ωB97M-V//ωB97X-D3(BJ) run on gas-phase fragmentation of the rearranged LaH₂(NH₂)⁺ cation to H⁺ and neutral LaH(NH₂) (remark: not checked against measurements) finished: dissociation energy at 0 K = 10.00 eV
ωB97M-V//ωB97X-D3(BJ) run on bond cleavage in gaseous C₂F₃Cl⁻ yielding CFClCF⁻ and a neutral F atom, parent molecule: chlorotrifluoroethylene (remark: not checked against measurements) finished: dissociation energy at 0 K = 3.12 eV
ωB97M-V//ωB97X-D3(BJ) run on formation of separated CHF₂CF₂OCH₂⁻ and CF₃ from the weakly bound fragment complex CF₃CH₂OCF₂CHF₂⁻ in the gas phase, parent molecule: 1,1,2,2-tetrafluoroethyl 2,2,2-trifluoroethyl ether (remark: not checked against measurements) finished: dissociation energy at 0 K = 3.82 eV
ωB97M-V//ωB97X-D3(BJ) run on bond cleavage in gaseous WHCl₄⁻ yielding WCl₄⁻ and a neutral H atom (remark: not checked against measurements) finished: dissociation energy at 0 K = 2.76 eV